Relaxed structures from a DFT study of these cases:
- an O vacancy with added Se near the interface of amorphous SiO2 on amorphous InGaZnO4
- an O vacancy near the interface of amorphous SiO2 on amorphous InGaZnO4

They can include metastable forms and reference structures, such as a clean host or a free molecule. Learned potentials proposed many of the starting structures, and made any amorphous part.

A periodic cell (Ga20In20O149SeSi35Zn20, charge +3, net moment 1 μB), relaxed in r2SCAN:
245
Lattice="11 0 0 0 11 0 0 0 26.3236" pbc="T T T"
Si 9.248 10.142 0.133
O 7.556 10.017 0.229
O 4.551 10.332 0.368
O 6.651 1.935 0.455
O 1.513 7.505 0.535
O 9.709 0.59 0.552
O 4.571 3.803 0.593
Zn 0.434 5.824 0.565
Zn 8.755 2.184 0.69
O 2.005 2.599 0.712
Ga 6.219 0.2 0.761
O 1.825 10.447 0.767
In 5.398 5.829 0.931
O 9.549 6.006 1.117
O 6.737 7.428 1.189
O 9.943 9.062 1.163
Ga 0.787 8.888 1.817
Zn 2.929 3.998 1.881
In 1.657 1.114 2.113
In 8.687 7.59 2.063
O 9.045 3.193 2.303
O 1.011 4.863 2.264
Zn 4.408 9.592 2.405
O 6.021 10.985 2.556
O 4.259 5.533 2.675
O 2.401 8.606 2.824
Ga 10.614 3.793 2.963
O 3.325 0.081 3.132
O 0.547 10.473 3.137
O 5.998 3.088 3.178
O 10.707 7.654 3.194
O 3.117 2.691 3.304
Zn 3.447 7.127 3.515
O 0.529 2.275 3.575
Zn 7.808 2.66 3.644
In 4.859 1.431 3.731
Ga 5.515 4.718 3.819
O 8.057 8.701 3.82
Zn 0.648 6.106 3.878
O 4.917 8.386 3.89
O 7.025 5.814 3.996
Zn 7.186 10.446 4.044
Ga 2.113 10.028 4.111
O 8.433 0.912 4.394
O 10.183 4.774 4.56
Zn 6.555 7.604 4.571
In 10.571 0.716 4.667
Ga 2.349 2.39 4.948
O 2.298 6.339 4.883
In 9.853 8.377 4.969
O 5.609 0.043 5.267
O 1.823 0.662 5.353
O 4.781 4.929 5.513
O 7.278 3.309 5.627
In 8.231 5.243 5.627
O 2.598 9.127 5.646
O 4.237 2.298 5.692
Zn 4.706 9.268 5.708
O 10.749 9.976 5.864
O 1.802 3.719 6.131
Ga 3.036 5.095 6.098
O 0.146 7.154 6.237
O 10.192 2.003 6.311
Zn 10.811 3.854 6.261
O 8.541 7.297 6.308
In 8.034 1.434 6.467
Ga 1.881 7.651 6.485
O 6.008 7.968 6.541
Ga 5.542 3.58 6.68
Ga 4.606 0.86 6.851
O 8.124 10.378 7.042
In 1.934 10.613 7.236
O 9.46 4.959 7.387
O 3.067 6.457 7.366
O 4.204 10.153 7.447
O 6.077 1.773 7.535
Ga 7.52 8.651 7.505
O 6.605 5.007 7.582
Zn 5.211 6.562 7.65
Ga 10.046 6.823 7.708
Zn 9.963 10.034 7.671
O 2.99 1.309 7.977
O 4.061 4.035 7.954
O 1.686 8.674 8.226
Zn 10.458 1.814 8.328
O 8.553 2.342 8.368
O 0.325 0.101 8.528
Ga 2.568 2.994 8.458
Ga 7.973 4.112 8.544
O 9.261 8.349 8.55
O 0.729 3.298 8.723
O 0.397 6.219 8.931
O 6.755 8.998 9.219
Ga 6.571 1.403 9.309
O 4.436 7.578 9.275
In 2.352 6.953 9.41
In 4.726 9.656 9.421
Ga 10.89 4.632 9.684
O 6.604 3.256 9.823
Zn 4.884 4.159 9.863
O 5.075 0.599 10.014
O 9.04 4.644 10.01
Zn 1.011 9.557 9.956
O 3.196 3.025 10.307
O 7.845 0.61 10.385
In 8.39 9.517 10.414
O 6.531 5.945 10.68
O 2.9 10.017 10.715
O 3.731 5.614 10.821
Ga 5.084 6.952 10.9
O 10.376 10.06 10.861
In 3.269 1.054 10.979
O 1.536 7.873 11.175
In 7.972 2.539 11.347
O 9.988 2.267 11.429
O 0.63 4.834 11.38
Ga 8.169 5.628 11.37
Zn 2.481 4.255 11.611
O 9.199 7.07 11.705
Ga 10.714 0.62 11.758
O 1.415 1.264 12.008
O 4.825 8.37 12.05
In 0.239 6.775 12.388
O 7.592 9.408 12.407
O 6.227 2.259 12.453
O 8.157 4.264 12.63
Zn 10.636 3.652 12.66
In 2.786 8.867 12.699
O 3.836 1.13 13.056
Zn 8.635 8.042 13.301
Zn 8.065 0.051 13.439
Se 5.058 5.338 13.405
Ga 5.847 9.177 13.415
O 10.053 10.895 13.413
Si 5.357 1.427 13.548
O 2.553 4.243 13.553
O 2.162 6.925 13.631
O 10.475 5.332 13.749
O 6.125 10.992 13.747
O 10.5 8.265 13.765
O 1.465 10.092 13.907
In 1.928 1.35 14.049
O 8.459 1.791 14.222
O 0.077 2.515 14.206
Si 10.903 9.752 14.244
In 7.131 3.426 14.291
Si 2.846 5.646 14.285
O 6.913 7.935 14.423
O 4.194 9.192 14.466
O 5.441 2.404 14.838
O 6.244 5.398 14.819
Si 9.755 2.292 15.087
Si 9.865 5.277 15.226
O 8.633 6.329 15.422
O 9.126 3.808 15.471
Si 7.073 6.734 15.485
O 3.224 5.678 15.82
O 10.379 9.889 15.773
O 2.295 1.851 15.933
Si 4.182 9.6 16.071
O 0.065 5.47 16.249
O 10.006 1.401 16.383
O 5.49 10.502 16.355
O 2.859 10.386 16.543
O 7.999 10.758 16.666
Si 9.606 10.873 16.807
O 6.564 6.933 16.968
O 4.332 8.275 16.97
O 4.415 3.715 17.131
Si 2.573 0.879 17.175
Si 6.573 0.167 17.347
Si 3.499 5.021 17.302
O 6.358 1.781 17.431
Si 0.508 5.383 17.801
O 2.016 4.78 17.894
Si 5.268 7.353 17.896
O 3.864 1.335 18.05
Si 4.996 2.48 18.014
O 1.343 0.859 18.207
O 4.373 6.047 18.197
O 0.459 6.91 18.332
O 10.084 10.577 18.304
O 10.475 4.429 18.576
O 6.462 10.578 18.846
Si 0.047 0.611 19.12
O 5.867 8.055 19.22
O 10.142 1.932 19.336
O 5.339 3.052 19.484
O 2.512 8.018 19.604
Si 1.046 7.344 19.771
Si 10.322 3.44 19.855
Si 5.847 9.547 19.922
O 4.283 9.82 20.247
O 0.482 0.01 20.535
O 3.134 4.121 20.47
O 0.101 8.401 20.541
O 1.196 5.99 20.625
O 0.667 3.454 20.742
Si 4.694 3.825 20.738
O 9.051 3.931 20.734
Si 3.296 8.7 20.858
O 5.4 5.269 20.965
Si 1.742 4.57 21.142
O 6.607 9.671 21.331
Si 0.639 9.674 21.411
O 4.065 7.533 21.679
O 2.193 9.409 21.799
O 4.845 2.94 22.075
Si 5.056 6.343 22.125
Si 8.742 3.905 22.319
O 6.463 6.995 22.533
O 7.43 3.028 22.616
O 1.901 4.732 22.733
O 10.818 9.84 22.768
Si 6.689 10.333 22.828
O 5.998 0.791 22.892
O 8.91 8.04 22.882
Si 6.008 2.385 23.045
O 8.525 5.397 22.961
O 10.07 3.367 23.06
O 8.28 10.593 23.064
Si 7.886 6.858 23.241
O 4.382 5.524 23.38
Si 9.403 9.499 23.422
Si 2.918 5.049 23.928
O 6.041 9.408 23.973
O 5.654 2.829 24.566
Si 10.506 3.421 24.617
O 0.678 2.324 24.804
O 2.934 3.677 24.803
O 2.391 6.329 24.79
O 7.652 6.894 24.864
O 9.616 9.511 25.018
O 2.812 9.096 25.124
O 2.941 0.93 25.211
O 10.863 4.918 25.201
Si 2.172 2.379 25.424
O 9.093 3.173 25.418
In 6.297 8.389 25.68
In 8.692 5.263 25.752
Si 2.744 7.582 25.753
Si 3.015 10.479 25.968
Si 5.864 3.229 26.11
O 6.812 4.559 26.3
O 4.306 7.344 26.271

A periodic cell (Ga20In20O149SeSi35Zn20, charge +3, net moment 1 μB), relaxed in r2SCAN:
245
Lattice="11 0 0 0 11 0 0 0 26.3236" pbc="T T T"
O 6.76 4.544 0.007
Si 9.287 10.14 0.134
O 7.614 10.087 0.198
O 6.631 1.918 0.414
O 4.523 10.336 0.381
Zn 0.465 5.765 0.537
O 9.806 0.609 0.639
O 1.563 7.441 0.583
Ga 6.184 0.188 0.741
Zn 8.638 2.192 0.687
O 1.913 2.449 0.734
O 4.518 3.747 0.669
O 1.755 10.367 0.737
In 5.383 5.82 0.989
O 9.577 5.993 1.105
O 6.761 7.435 1.169
O 9.971 9.062 1.151
In 0.723 0.947 1.643
Ga 0.867 8.774 1.875
Zn 2.858 3.694 1.978
In 8.712 7.571 2.035
O 8.988 3.258 2.234
O 1.021 4.793 2.221
Zn 4.457 9.707 2.515
O 6.091 10.968 2.529
O 4.347 5.636 2.747
O 2.556 8.71 2.802
Ga 10.584 3.779 2.921
O 6.049 3.044 3.199
O 10.816 7.625 3.155
O 0.532 10.394 3.161
O 3.47 0.231 3.3
O 0.415 2.171 3.319
Zn 3.585 7.241 3.548
Zn 7.868 2.658 3.663
O 3.383 3.119 3.727
Zn 0.709 6.037 3.811
O 8.133 8.611 3.796
Ga 5.445 4.635 3.864
Zn 7.363 10.397 3.89
In 5.028 1.408 3.96
O 5.011 8.508 4.047
O 6.979 5.765 4.088
Ga 2.187 10.184 4.051
O 8.561 0.902 4.306
O 10.247 4.73 4.546
In 10.636 0.764 4.733
Zn 6.591 7.576 4.658
O 2.336 6.397 4.813
In 9.926 8.355 4.942
Ga 2.595 2.387 5.169
O 6.103 0.078 5.286
O 1.754 0.786 5.413
O 7.297 3.223 5.629
O 4.8 4.864 5.609
O 2.609 9.254 5.615
In 8.201 5.185 5.68
Zn 4.924 9.513 5.799
O 10.693 9.985 5.899
O 4.295 2.1 6.029
Ga 3.036 5.166 6.012
O 0.197 7.14 6.203
O 10.135 2.029 6.343
O 1.899 3.728 6.341
Zn 10.845 3.832 6.257
O 8.585 7.274 6.295
In 7.894 1.267 6.384
Ga 1.92 7.729 6.376
O 6.027 7.979 6.673
Ga 5.608 3.548 6.77
In 1.958 10.661 7.213
O 3.069 6.509 7.307
O 8.132 10.382 7.302
O 9.498 4.9 7.384
O 4.215 10.235 7.527
O 6.714 4.964 7.572
Ga 10.053 6.774 7.644
Ga 7.537 8.625 7.612
Ga 4.561 1.041 7.653
O 6.196 1.869 7.687
Zn 5.223 6.477 7.683
Zn 9.992 10.005 7.745
O 4.183 4.075 8.13
O 1.639 8.749 8.146
O 2.839 1.381 8.331
Zn 10.462 1.816 8.318
O 0.362 0.124 8.514
O 8.551 2.216 8.479
Ga 2.536 3.194 8.464
Ga 8.046 4.066 8.612
O 9.264 8.253 8.583
O 0.707 3.316 8.791
O 0.404 6.222 8.888
In 2.242 7.116 9.289
Ga 6.929 1.43 9.448
O 4.339 7.451 9.365
O 6.777 8.962 9.363
In 4.787 9.617 9.526
O 5.144 0.711 9.726
Ga 10.917 4.665 9.734
O 6.768 3.312 9.947
Zn 5.007 3.996 10.015
O 9.099 4.733 10.034
Zn 1.053 9.711 9.96
O 3.224 3.169 10.356
O 6.738 6.195 10.377
In 8.541 9.057 10.556
O 2.96 10.077 10.647
In 3.235 1.131 10.843
O 10.349 10.122 10.767
O 7.856 0.691 10.902
Ga 5.28 7.036 10.897
O 1.565 7.946 11.145
Ga 8.18 5.722 11.348
O 9.988 2.467 11.416
O 0.758 4.957 11.362
O 4.24 5.47 11.493
Ga 10.606 0.74 11.636
In 7.951 2.728 11.678
Zn 2.548 4.264 11.725
O 9.235 7.183 11.669
O 1.355 1.315 11.872
O 4.85 8.482 11.969
O 5.971 2.514 12.449
In 0.284 6.837 12.4
O 7.589 9.222 12.453
Zn 10.884 3.697 12.664
O 7.88 4.55 12.726
In 2.808 8.906 12.698
Zn 7.971 0.126 12.917
O 3.757 1.132 12.946
Se 5.055 5.66 13.232
O 9.97 10.964 13.28
Ga 5.869 9.184 13.436
O 6.081 0.04 13.476
Si 5.262 1.466 13.489
Zn 8.617 7.945 13.511
O 2.358 4.159 13.62
O 2.214 6.869 13.56
O 10.419 5.363 13.68
O 10.504 8.322 13.715
O 1.414 10.16 13.8
In 1.881 1.397 13.945
O 8.325 1.939 13.965
Si 10.839 9.848 14.127
O 0 2.492 14.176
Si 2.855 5.551 14.24
O 4.173 9.199 14.433
In 6.894 3.53 14.457
O 6.828 7.923 14.524
O 5.356 2.254 14.886
Si 9.599 2.321 14.94
O 6.186 5.39 15.094
Si 9.818 5.287 15.17
O 9.032 3.844 15.393
O 8.658 6.424 15.368
Si 7.047 6.699 15.576
O 10.32 9.976 15.655
O 2.317 1.815 15.833
O 3.237 5.666 15.77
Si 4.162 9.594 16.049
O 0.028 5.413 16.201
O 9.751 1.442 16.259
O 5.438 10.553 16.272
O 2.821 10.341 16.536
O 7.915 10.678 16.677
Si 9.509 10.895 16.716
O 4.395 8.281 16.947
Si 2.553 0.869 17.096
O 4.41 3.701 17.111
O 6.677 7.008 17.097
Si 6.504 0.15 17.327
Si 3.51 5.022 17.252
O 6.339 1.769 17.453
Si 0.5 5.339 17.748
O 2.022 4.774 17.841
Si 5.298 7.356 17.916
O 3.826 1.319 18.004
Si 4.96 2.464 18.002
O 1.289 0.922 18.088
O 4.388 6.044 18.15
O 10.062 10.6 18.189
O 0.441 6.859 18.302
O 10.484 4.387 18.553
O 6.332 10.548 18.819
Si 0.03 0.605 19.023
O 10.114 1.902 19.321
O 5.786 8.039 19.298
O 5.272 3.034 19.484
O 2.476 7.955 19.616
Si 10.303 3.409 19.835
Si 0.997 7.298 19.75
Si 5.763 9.55 19.946
O 4.202 9.806 20.297
O 0.521 10.957 20.401
O 3.092 4.148 20.476
O 0.036 8.37 20.485
O 1.114 5.967 20.649
O 0.634 3.423 20.749
Si 4.648 3.823 20.735
O 9.021 3.894 20.709
Si 3.236 8.652 20.877
O 5.377 5.256 20.981
Si 1.692 4.555 21.153
Si 0.586 9.652 21.33
O 6.543 9.715 21.347
O 4.018 7.505 21.718
O 2.106 9.34 21.804
O 4.789 2.938 22.078
Si 5.024 6.322 22.147
Si 8.704 3.905 22.291
O 7.373 3.065 22.631
O 6.424 6.986 22.576
O 10.727 9.906 22.652
O 1.86 4.69 22.75
O 5.944 0.814 22.942
O 8.53 5.417 22.895
O 8.868 8.075 22.927
Si 6.629 10.355 22.851
Si 5.952 2.411 23.061
O 10.017 3.342 23.051
O 8.215 10.621 23.101
Si 7.873 6.853 23.241
O 4.345 5.488 23.394
Si 9.372 9.551 23.403
Si 2.881 5.017 23.941
O 5.999 9.42 24.005
O 5.583 2.864 24.58
Si 10.463 3.389 24.6
O 0.628 2.282 24.816
O 2.878 3.654 24.847
O 2.357 6.299 24.804
O 7.659 6.856 24.869
O 9.703 9.642 24.989
O 2.82 9.057 25.145
O 2.891 0.886 25.2
O 10.821 4.879 25.194
Si 2.133 2.335 25.434
O 9.056 3.127 25.411
In 6.29 8.357 25.671
In 8.659 5.225 25.784
Si 2.764 7.542 25.764
Si 2.995 10.45 25.985
Si 5.797 3.222 26.134
O 4.334 7.29 26.231

A periodic cell (Ga20In20O149SeSi35Zn20, charge +4), relaxed in r2SCAN:
245
Lattice="11 0 0 0 11 0 0 0 26.3236" pbc="T T T"
O 6.88 4.539 0.061
Si 9.295 10.096 0.1
O 7.602 9.997 0.208
O 4.62 10.282 0.207
O 6.674 1.905 0.406
Zn 8.818 2.117 0.432
Zn 0.481 5.799 0.404
O 9.789 0.551 0.455
O 4.598 3.798 0.537
O 1.546 7.489 0.539
O 2.065 2.503 0.635
Ga 6.216 0.166 0.68
O 1.967 10.387 0.79
In 5.406 5.816 0.918
O 9.603 6.024 0.977
O 6.666 7.467 1.149
O 9.987 9.061 1.176
Zn 2.989 3.879 1.82
Ga 0.864 8.815 1.817
In 8.658 7.562 1.858
O 9.074 3.277 1.973
In 1.801 1.042 2.098
O 1.067 4.76 2.072
Zn 4.484 9.494 2.508
O 5.983 10.877 2.47
Ga 10.655 3.686 2.733
O 4.26 5.47 2.661
O 2.607 8.532 2.837
O 5.943 2.971 3.144
O 10.904 7.597 3.133
O 0.624 10.337 3.125
Zn 7.788 2.611 3.164
O 3.138 2.558 3.285
O 3.426 10.984 3.319
O 0.488 2.159 3.353
Zn 0.758 5.959 3.615
Zn 3.611 7.055 3.594
O 8.096 8.603 3.599
Zn 7.436 10.403 3.699
Ga 5.483 4.608 3.802
In 4.971 1.298 3.906
O 6.96 5.72 3.861
O 8.477 1.025 4.035
Ga 2.152 9.924 4.119
O 5.032 8.338 4.175
O 10.246 4.679 4.35
In 10.519 0.693 4.51
Zn 6.755 7.511 4.63
O 2.312 6.149 4.822
In 9.858 8.288 4.789
Ga 2.374 2.259 4.943
O 6.246 0.044 5.206
O 1.593 0.61 5.342
In 8.33 5.049 5.328
O 4.724 4.777 5.498
O 7.206 3.303 5.569
O 2.244 9.097 5.736
O 9.826 10.101 5.712
O 4.089 1.982 5.78
Zn 5.137 9.481 5.769
O 8.494 7.064 5.91
O 1.681 3.642 5.952
Zn 10.757 3.749 6.088
Ga 1.858 7.393 6.123
In 7.84 1.329 6.167
O 10.03 1.957 6.179
Ga 3.013 4.881 6.251
O 0.073 7.397 6.336
Ga 5.611 3.598 6.703
O 5.98 8.016 6.952
O 4.15 10.261 7.235
In 1.819 10.621 7.192
O 9.419 4.867 7.274
O 2.929 6.49 7.352
Ga 4.398 1.078 7.454
O 6.032 1.912 7.484
Ga 9.802 6.745 7.518
Zn 9.609 10.045 7.61
O 6.507 4.946 7.7
O 3.788 3.998 7.81
Zn 5.157 6.411 7.757
O 7.646 10.619 7.853
Ga 7.246 8.777 7.994
Zn 10.396 1.807 8.162
O 2.699 1.272 8.254
O 8.478 2.207 8.266
O 8.993 8.247 8.409
O 0.09 10.979 8.373
Ga 7.932 4.011 8.556
Ga 2.496 3.026 8.704
O 0.657 3.289 8.768
O 2.147 9.162 8.762
O 0.251 6.347 8.867
Ga 6.911 1.169 9.075
In 2.156 7.118 9.312
In 4.293 9.592 9.27
O 4.3 7.39 9.43
O 5.015 0.587 9.479
Ga 10.867 4.711 9.621
O 6.752 3.086 9.845
O 6.559 8.769 9.834
O 9.05 4.707 9.933
Zn 0.741 9.656 9.934
O 3.277 3.031 10.455
O 7.713 0.496 10.627
Zn 5.209 3.843 10.65
O 6.547 5.789 10.597
Ga 5.673 7.33 10.654
In 8.32 9.508 10.838
O 10.293 10.117 10.976
In 3.533 1.013 11.112
O 1.5 7.987 11.18
O 0.643 4.908 11.326
Ga 8.185 5.576 11.35
O 3.672 9.921 11.303
O 9.88 2.292 11.46
In 7.812 2.381 11.558
O 4.116 5.26 11.604
Ga 10.683 0.708 11.85
Zn 2.385 4.121 11.799
O 9.05 7.138 11.768
O 1.461 1.153 11.933
O 5.748 2.291 12.143
In 0.199 6.852 12.36
O 5.038 7.632 12.455
Zn 10.493 3.751 12.597
O 8.05 4.236 12.628
O 7.579 9.371 12.783
In 2.751 8.87 12.862
Se 4.922 5.86 13.046
O 3.731 1.187 13.235
Si 5.275 1.565 13.546
O 10.003 10.966 13.506
Zn 8.602 7.88 13.598
O 6.087 0.138 13.705
O 2.422 4.254 13.706
O 10.384 5.412 13.684
O 2.08 6.96 13.654
O 10.488 8.32 13.748
Ga 5.917 9.223 13.744
Zn 8.036 0.09 13.865
O 1.425 10.138 13.975
In 1.839 1.406 14.077
O 0.025 2.571 14.107
O 8.378 1.984 14.227
Si 2.817 5.677 14.299
Si 10.867 9.787 14.288
In 7.135 3.747 14.538
O 4.199 9.171 14.532
O 5.504 2.587 14.737
O 6.935 7.996 14.765
Si 9.741 2.395 15.06
Si 9.968 5.387 15.239
O 6.399 5.456 15.287
O 9.228 3.924 15.527
O 8.822 6.514 15.518
O 3.347 5.786 15.787
Si 7.2 6.742 15.785
O 10.345 9.881 15.817
O 2.171 1.782 15.996
O 0.271 5.545 16.137
Si 4.201 9.594 16.165
O 10.012 1.434 16.301
O 5.476 10.579 16.28
O 7.972 10.846 16.512
O 2.863 10.331 16.64
Si 9.58 10.934 16.786
O 4.521 8.304 17.048
O 4.42 3.712 17.078
Si 2.534 0.84 17.235
Si 6.563 0.201 17.302
Si 3.613 5.085 17.253
O 6.854 7.099 17.298
O 6.34 1.803 17.421
Si 0.634 5.478 17.725
O 2.129 4.873 17.863
Si 4.973 2.506 18.005
Si 5.421 7.378 18.032
O 3.845 1.352 18.05
O 4.53 6.042 18.176
O 1.327 0.766 18.291
O 0.573 7.004 18.254
O 9.959 10.685 18.31
O 10.542 4.544 18.45
O 6.5 10.522 18.758
Si 10.967 0.677 19.14
O 10.139 2.059 19.228
O 5.842 8.068 19.423
O 5.338 3.097 19.459
O 2.593 8.126 19.569
Si 10.338 3.57 19.739
Si 1.131 7.434 19.709
Si 5.897 9.614 19.962
O 4.349 9.944 20.303
O 3.138 4.131 20.457
O 0.155 8.479 20.455
O 0.284 0.105 20.597
O 0.668 3.557 20.639
O 9.069 4.082 20.614
O 1.279 6.081 20.569
Si 4.7 3.872 20.72
O 5.359 5.34 20.936
Si 3.328 8.817 20.852
Si 1.754 4.637 21.094
O 6.721 9.812 21.318
Si 0.62 9.74 21.383
O 4.029 7.627 21.712
O 2.194 9.566 21.722
O 4.882 2.986 22.054
Si 5.013 6.408 22.103
Si 8.77 3.968 22.2
O 7.479 3.053 22.468
O 6.431 7.033 22.515
O 1.869 4.763 22.695
O 8.877 8.052 22.842
O 10.848 9.776 22.779
Si 6.754 10.402 22.843
O 6.06 0.854 22.932
O 10.119 3.412 22.897
O 8.511 5.416 22.927
Si 6.074 2.452 22.998
O 8.341 10.625 23.145
Si 7.855 6.875 23.212
O 4.34 5.567 23.347
Si 9.427 9.47 23.427
Si 2.901 5.025 23.893
O 6.061 9.441 23.927
O 5.774 2.949 24.516
Si 10.521 3.41 24.462
O 0.677 2.31 24.717
O 2.949 3.619 24.717
O 2.354 6.253 24.829
O 7.618 6.883 24.837
O 9.657 9.392 25.02
O 2.919 0.86 25.11
O 10.855 4.89 25.093
O 2.8 9.043 25.067
O 9.068 3.151 25.195
Si 2.177 2.321 25.339
In 8.701 5.225 25.645
In 6.241 8.402 25.624
Si 2.752 7.545 25.726
Si 3.064 10.43 25.891
Si 5.918 3.237 26.087
O 4.311 7.302 26.215

A periodic cell (Ga20In20O149SeSi35Zn20, charge +4), relaxed in r2SCAN:
245
Lattice="11 0 0 0 11 0 0 0 26.3236" pbc="T T T"
O 6.901 4.546 0.123
Si 9.32 10.118 0.09
O 4.692 10.298 0.149
O 7.628 10 0.202
O 9.792 0.581 0.43
O 6.707 1.911 0.45
Zn 8.842 2.162 0.544
Zn 0.479 5.824 0.496
O 1.566 7.503 0.529
O 4.616 3.797 0.563
Ga 6.255 0.171 0.721
O 2.119 2.539 0.71
O 2.029 10.425 0.83
In 5.405 5.832 0.933
O 9.596 6.056 1.02
O 6.665 7.489 1.163
O 10.017 9.085 1.167
Ga 0.903 8.826 1.837
Zn 3.009 3.914 1.921
In 8.658 7.613 1.883
O 9.084 3.289 2.104
In 1.847 1.066 2.172
O 1.089 4.805 2.158
O 6.003 10.862 2.502
Zn 4.545 9.484 2.621
O 4.284 5.484 2.69
Ga 10.691 3.713 2.82
O 2.675 8.54 2.834
O 10.953 7.617 3.126
O 5.968 2.947 3.173
O 0.678 10.346 3.169
Zn 7.83 2.613 3.346
O 3.454 0.021 3.355
O 0.502 2.161 3.382
O 3.159 2.629 3.439
O 8.122 8.613 3.642
Zn 0.815 6.015 3.745
Zn 3.65 7.071 3.684
Ga 5.527 4.606 3.801
Zn 7.408 10.382 3.785
O 6.985 5.73 3.923
In 5.002 1.298 3.992
O 8.511 0.96 4.138
Ga 2.204 9.904 4.135
O 5.073 8.339 4.256
O 10.346 4.686 4.452
In 10.586 0.716 4.593
Zn 6.79 7.521 4.776
In 9.897 8.302 4.792
O 2.373 6.242 4.939
Ga 2.481 2.288 5.117
O 6.202 10.998 5.276
O 1.654 0.659 5.437
In 8.385 5.065 5.372
O 7.285 3.275 5.543
O 4.749 4.702 5.491
O 2.49 9.118 5.741
O 10.099 10.062 5.789
O 4.167 1.957 5.925
O 8.521 7.084 5.92
Zn 5.019 9.461 5.897
In 7.895 1.317 6.227
O 10.072 2.027 6.217
Zn 10.853 3.813 6.206
O 0.089 7.238 6.211
O 1.858 3.633 6.31
Ga 3.127 5.051 6.287
Ga 1.855 7.532 6.35
Ga 5.678 3.602 6.7
O 6.12 8.092 6.969
O 9.463 4.913 7.317
In 1.931 10.64 7.259
O 6.134 1.941 7.53
O 2.771 6.409 7.491
Ga 9.861 6.809 7.536
O 4.166 10.269 7.494
Ga 4.485 1.103 7.643
O 6.66 4.958 7.625
Zn 9.878 10.048 7.695
O 7.891 10.807 7.803
Ga 7.369 9.012 7.931
O 4.03 4.02 7.981
Zn 10.413 1.862 8.193
Zn 5.797 6.614 8.213
O 1.529 8.871 8.322
O 2.737 1.387 8.381
O 8.549 2.303 8.389
Ga 2.392 3.194 8.435
O 9.07 8.338 8.364
O 0.23 0.164 8.46
Ga 8.035 4.07 8.546
O 0.585 3.396 8.775
O 0.158 6.417 8.968
Ga 7.013 1.311 9.164
In 2.092 7.192 9.354
O 4.201 7.548 9.495
In 4.612 9.691 9.548
O 5.07 0.781 9.589
Ga 10.851 4.788 9.71
O 6.646 9.123 9.653
O 6.697 3.265 9.851
Zn 4.914 3.869 9.887
O 9.013 4.776 10.015
Zn 0.888 9.818 9.958
O 6.546 6.414 10.127
O 3.084 3.286 10.359
O 2.824 10.207 10.689
O 7.751 0.683 10.761
In 3.101 1.254 10.807
In 8.308 9.631 10.809
O 10.299 10.264 10.934
Ga 8.046 5.95 11.036
Ga 5.083 7.031 11.043
O 1.585 7.981 11.295
O 0.709 4.988 11.373
O 4.421 5.304 11.54
O 9.599 2.513 11.704
In 7.559 2.638 11.677
O 9.098 7.269 11.682
Ga 10.451 0.881 11.817
O 1.175 1.581 11.925
Zn 2.573 4.413 11.868
O 4.79 8.516 12.09
O 5.635 2.295 12.271
O 7.228 4.776 12.344
In 0.183 6.888 12.39
Zn 10.809 3.703 12.639
In 2.775 9.187 12.68
O 7.569 9.403 12.758
O 3.552 0.865 12.928
Se 5.657 5.252 13.082
Si 5.035 1.36 13.431
O 9.836 0.047 13.481
Zn 8.579 7.931 13.502
O 10.17 5.358 13.647
Ga 5.835 9.112 13.558
O 5.969 0.035 13.665
Zn 7.894 0.185 13.721
O 2.075 4.044 13.75
O 10.437 8.39 13.722
O 1.821 6.684 13.797
O 1.325 10.284 13.809
In 1.793 1.585 13.996
O 10.826 2.515 14.215
Si 10.793 9.888 14.192
O 8.073 2.104 14.489
O 4.128 9.167 14.504
O 6.932 7.763 14.604
Si 2.021 5.384 14.678
O 4.874 2.179 14.799
Si 9.556 2.435 15.18
O 6.687 5.181 15.203
Si 9.927 5.312 15.225
In 6.456 3.174 15.488
O 3.288 5.493 15.685
O 8.949 6.509 15.713
Si 7.288 6.608 15.707
O 9.274 3.941 15.775
O 10.392 9.96 15.764
O 0.538 5.325 15.902
O 2.104 1.815 15.958
Si 4.141 9.573 16.098
O 5.435 10.529 16.308
O 9.829 1.447 16.407
O 7.946 10.708 16.545
O 2.824 10.345 16.593
Si 9.557 10.894 16.778
O 4.433 8.267 16.981
O 4.686 3.702 17.07
Si 2.475 0.844 17.164
Si 3.673 4.992 17.187
O 6.759 6.983 17.163
Si 6.556 0.107 17.279
O 6.346 1.786 17.316
Si 0.763 5.266 17.653
O 2.228 4.606 17.818
Si 5.378 7.368 17.929
O 3.794 1.366 18.001
Si 4.973 2.423 18.068
O 4.483 6.024 18.107
O 0.706 6.817 18.084
O 1.296 0.779 18.25
O 9.961 10.6 18.291
O 10.623 4.396 18.362
O 6.441 10.628 18.797
Si 10.955 0.6 19.119
O 10.111 1.971 19.275
O 5.873 8.093 19.281
O 5.37 2.96 19.509
O 2.625 8.033 19.457
Si 1.178 7.314 19.576
Si 10.371 3.487 19.73
Si 5.874 9.6 19.934
O 4.314 9.88 20.25
O 0.17 8.347 20.301
O 1.33 5.961 20.432
O 3.178 4.01 20.471
O 0.313 10.975 20.541
O 0.711 3.468 20.611
O 9.143 4.061 20.621
Si 4.737 3.776 20.771
Si 3.329 8.71 20.769
O 5.396 5.247 20.905
Si 1.79 4.556 21.076
Si 0.609 9.584 21.296
O 6.688 9.789 21.288
O 4.063 7.527 21.593
O 2.175 9.394 21.652
O 4.933 2.918 22.105
Si 5.043 6.335 22.063
Si 8.819 3.942 22.22
O 7.532 3.003 22.458
O 6.45 6.976 22.458
O 1.882 4.764 22.663
O 10.855 9.619 22.694
Si 6.789 10.358 22.827
O 8.514 5.383 22.925
O 8.871 7.997 22.864
O 6.116 0.816 22.989
O 10.16 3.413 22.951
Si 6.144 2.414 23.054
O 8.386 10.578 23.055
Si 7.84 6.83 23.226
O 4.351 5.523 23.304
Si 9.445 9.416 23.407
Si 2.897 5.049 23.884
O 6.128 9.354 23.881
Si 10.54 3.432 24.532
O 5.847 2.954 24.553
O 2.942 3.671 24.749
O 2.367 6.327 24.746
O 0.7 2.34 24.802
O 7.574 6.843 24.84
O 9.688 9.425 24.996
O 10.877 4.918 25.148
O 2.819 9.088 25.083
O 2.955 0.911 25.155
O 9.09 3.171 25.265
Si 2.207 2.363 25.41
In 8.709 5.246 25.697
Si 2.761 7.575 25.709
In 6.224 8.428 25.65
Si 3.11 10.467 25.919
Si 5.952 3.24 26.139
O 4.318 7.297 26.188
